DFT results

- HfMoSe5 (hafnium molybdenum selenide) (space group No. 6), at p = 2.5 GPa: TPSS N(E) within ~0.4 eV of E$_{F}$ 0.405 states/eV per atom
- ordered Mg$_{0.25}$Cd$_{0.5}$Zn$_{0.25}$S (space group P3m1, #156): DFT (PBEsol) ρ$_{calc}$ 4.040 g/cc, average nearest-neighbour interatomic distance 2.426 angstrom, lattice parameter a 4.003 angstrom, unit-cell edge length c 13.11 angstrom, mean distance between the sulfur site and the 4 closest atoms 2.456 angstrom
- ordered SnS$_{1.25}$Se$_{0.75}$ (space group Cm, #8), -3% biaxial strain parallel to (001): PET-MAD-S 1.6 (machine-learned potential) E(ε) − E(0) 14.94 meV per atom, average in-plane normal stress (+ tensile, − compressive) -3.424 GPa
- trigonal K$_{1.5}$Na$_{0.5}$SeO$_{4}$, uniaxial strain ε = +1.5% along [1$\bar{1}$00]: r2SCAN meta-GGA E(ε) − E(0) 0.569 meV per atom, axial stress under uniaxial loading (tensile positive) 0.772 GPa
- rutile MgF2 (space group P42/mnm), started as rutile: PBE0 calculated band gap 9.86 eV; vs lab value: optical gap 11.8 eV (single crystal)
- Sb$_{2}$Te$_{3}$ (space group R$\bar{3}$m, #166), +2% biaxial (0001) strain at constant perpendicular cell length: r2SCAN+D4 E(ε) − E(0) 7.251 meV per atom, average in-plane normal stress (+ tensile, − compressive) 1.736 GPa
- SnPbSSe (space group R3m, #160): DFT-LDA wavenumber of the lowest-lying optical phonon at the Brillouin zone centre (negative if imaginary) 26.31 cm⁻¹
- Ga2SeS, sheet, +1% biaxial strain in its plane: HSE03 calculated lowest direct bandgap 2.965 eV